First-principles data

crystal & case & functional & remark & result \\
\hline
silanol-terminated SiO₂ (α-cristobalite, (101) face) with 4.9 single ≡Si–OH sites per nm² & C atom (in C12H29HfO4; bonded to H, O and 2 C; C-O 1.46 Å, C-C 1.51 to 1.52 Å) of reacted Hf(OiPr)4 (turned into C12H29HfO4 (with H from the slab, on O)), coverage 0.61 per nm² & HSE06 ΔSCF on r2SCAN+rVV10 geometries & its lab check passed, but had no case like this; other products may be lower & binding energy Eb of the carbon 1s level with respect to the vacuum level of the surface without adsorbates (calibrated to one measured line) 292.15 eV \\
clean RuAl(110) slab & C atom (in C6H18N3Si; bonded to 3 H and N; one of 6 alike) of reacted SiH(NMe2)3 (split into C6H18N3Si (on Ru) and H (on Ru)), coverage 1.00 per nm² & r2SCAN ΔSCF on r2SCAN+rVV10 geometries & its lab check passed, but had no case like this; other products may be lower; the hole is probably overscreened in this small cell; a charge-transfer final state, so the main line may lie higher & C 1s core-level binding energy (CLBE, Fermi-level reference, aligned to one measured peak) 285.86 eV \\
Ir(111)-(2×2) with 0.25 ML of O in fcc sites & C atom (bonded to H, 2 C and Mg; one of 5 alike) of intact adsorbed MgCp2, coverage 0.98 per nm² & r2SCAN ΔSCF on r2SCAN+rVV10 geometries & its lab check passed, but had no case like this; partly dissociated, with a bond stretched by over 18% & C 1s core-level binding energy (CLBE, Fermi-level reference, aligned to one measured peak) 283.85 eV \\
bare W(110) & C atom (bonded to H, 2 C and Ru, and to W of the surface) of intact adsorbed RuCp2, coverage 0.88 per nm² & RPBE ΔSCF on r2SCAN+rVV10 geometries & its lab check passed, but had no case like this; partly dissociated, with a bond stretched by over 18% & C 1s core-level binding energy (CLBE, Fermi-level reference, aligned to one measured peak) 284.62 eV \\
hydroxylated (1̄11) face of monoclinic-phase HfO₂ bearing 2.3 terminal and 2.3 bridging OH groups per square nanometer & C atom (in C13H17HfO; bonded to 3 H and C; one of 2 alike) of the adsorbed product of the step O-H* + Hf(MeCp)2Me(OMe) → O-Hf(MeCp)2(OMe)* + CH4, coverage 0.76 per nm² & r2SCAN ΔSCF on r2SCAN+rVV10 geometries & its lab check passed, but had no case like this; the product may have lower forms & binding energy Eb of the carbon 1s level with respect to the vacuum level of the surface without adsorbates (calibrated to one measured line) 290.26 eV \\
bare TiN(100) & C atom (in C6H18HfN3; bonded to 3 H and N; one of 6 alike) of the adsorbed product of the step Hf(NMe2)4 → Hf(NMe2)3* + NMe2*, coverage 0.86 per nm² & RPBE ΔSCF on r2SCAN+rVV10 geometries & its lab check passed, but had no case like this; the program warned about the relaxation's electronic state; the product may have lower forms; the hole is probably overscreened in this small cell & C 1s core-level binding energy (CLBE, Fermi-level reference, aligned to one measured peak) 286.59 eV \\
ruthenium (0001) bearing a complete H adlayer in the fcc positions & C atom (in C2H3; bonded to 2 H and C, and to Ru of the surface) of reacted C2H2 (turned into C2H3 (with H from the slab, on Ru)), coverage 0.99 per nm² & PBEsol ΔSCF on r2SCAN+rVV10 geometries & other products may be lower & C 1s core-level binding energy (CLBE, Fermi-level reference, aligned to one measured peak) 283.76 eV \\
bare Si(100), with buckled dimers (p(2×2)) & C atom (bonded to 3 H and S) of intact adsorbed MeSH, coverage 0.85 per nm² & HSE06 ΔSCF on r2SCAN+rVV10 geometries & its lab check passed, but had no case like this; at best metastable, as a reacted form is lower; less sure, as electrons probably drifted into a level that the hole pulls down & binding energy Eb of the carbon 1s level with respect to the vacuum level of the surface without adsorbates (calibrated to one measured line) 290.81 eV \\